With transition-state theory on optB88-vdW//r2SCAN+rVV10, we obtain for the reaction Ru(EtCp)2 → C14H17Ru* + H* (by C-H scission; Ru(EtCp)2 = bis(ethylcyclopentadienyl)ruthenium) at a full inhibitor layer of pinacolborane (bound by HBpin → BC6H12O2* + ½ H2; 2.5 per nm²), less one molecule per cell, on pristine Ru(0001) (1.57 nm² cell, gas at 10 Pa) (remark: not checked against measurements; a spectator ligand has slipped on or left its metal; an unconfirmed saddle; with estimated vibrations) a lg(k_rev/s⁻¹), T = 250 °C of 6.5. Calculations on the reaction C2H6ClSi* → CH3* + CH3ClSi* at a full inhibitor layer of dichlorodimethylsilane (bound by SiMe2Cl2 → SiC2H6Cl* + Cl*; 1.7 per nm²) on clean (100) surface of TiN (1.78 nm² cell) with transition-state theory on optB88-vdW//r2SCAN+rVV10 (remark: r2SCAN+rVV10 missed its lab check on layers' densities and losses; the products may lie far above their lowest places; with estimated vibrations) yield a lg(k_rev/s⁻¹), T = 250 °C of 8.8.